LaPrPt10 [Immm] | PET-OMat-S (machine-learned potential) | average volume per atom: 18.9 A^3/atom
B5N3PAs [Imm2], ε_biax = +1.5% in the (100) plane | mBEEF | average volume per atom: 8.5 A^3/atom